First-principles data

Cd2HgS4Zn in Pmm2, orthorhombic by PBEsol+D3(BJ) → formation energy -0.63 eV per atom
BaIO6Tl in P312, trigonal by r²SCAN → formation energy -1.23 eV per atom
MoNbW4 in P3m1, trigonal by HSE (remark: doubtful) → density of states within about 0.2 eV of the Fermi level 0.349 states/eV per atom
TaNbP2 in Pmm2 by PET-OMat-S (machine-learned potential) (remark: without LO-TO splitting) → highest zone-center phonon 387 cm⁻¹
B1 hafnium carbide by GGA-PBEsol → calculated band gap 0.00 eV
In4PdPt7 in P-1, triclinic by HSEsol → density of states within about 0.4 eV of the Fermi level 0.267 states/eV per atom, energy of mixing from Pd2In and Pt2In in the C2/m structure -9.952 meV/atom
HfO3Sn in P21/m, monoclinic by GGA-PBEsol → lowest optical phonon at the zone centre (negative if imaginary) 72.00 cm⁻¹, mean electronic relative permittivity 6.293, mean lattice thermal conductivity at 300 K 7.152 W/(m K), mean lattice thermal conductivity at 300 K with a single isotope of each element 7.222 W/(m K), long-wavelength refractive index (mean over directions) 2.509
IrLiIn2 in Fm-3m by PET-MAD-S 1.6 (machine-learned potential) → formation energy -0.41 eV per atom
C2NTi3 in P-3m1, trigonal, uniaxial [1-100] strain of +1.6% by r²SCAN → mean transverse strain -0.295 %
CsHg2Li2RbSe4 in Cmm2, orthorhombic by GGA-PBEsol → lowest optical phonon at the zone centre (negative if imaginary) 26.38 cm⁻¹, mean electronic relative permittivity 5.214, long-wavelength refractive index (mean over directions) 2.283
AlCTiW in P-3m1, trigonal by r²SCAN → phonon-limited resistivity at 300 K 20.7 μΩ cm
L12 Fe3Ga in Pm-3m, cubic by HSE → magnetic moment 2.02 μB per atom